First-principles data

With transition-state theory on RPBE with PBEsol's prefactor, we obtain for a single Fe adatom at a B step (with a triangular microfacet) of Pd(111) (remark: the same calculation in r2SCAN+rVV10 missed its lab check on barriers; the adatom is metastable, as it's lower once it enters or rearranges the surface; the slab's magnetism may be an artefact; the prefactor is assumed, and may be tenfold off; only a scale, as the barrier is under 3 kT) an exchange rate per path for step descent at 25 °C of 2.2e+11 s⁻¹, an exchange rate per path for step descent at 100 °C of 3.8e+11 s⁻¹, an exchange rate per path for step descent at 250 °C of 7e+11 s⁻¹ and an exchange rate per path for step descent at 400 °C of 9.7e+11 s⁻¹.
Calculations on a single Cr adatom at an A step (with a square microfacet) of Ag(111) with transition-state theory on RPBE with r2SCAN+rVV10's prefactor (remark: the same calculation in r2SCAN+rVV10 missed its lab check on barriers; the prefactor is assumed, and may be tenfold off) yield an exchange rate per path for step descent at 25 °C of 4.6e+08 s⁻¹, an exchange rate per path for step descent at 100 °C of 2.3e+09 s⁻¹, an exchange rate per path for step descent at 250 °C of 1.5e+10 s⁻¹ and an exchange rate per path for step descent at 400 °C of 4.2e+10 s⁻¹.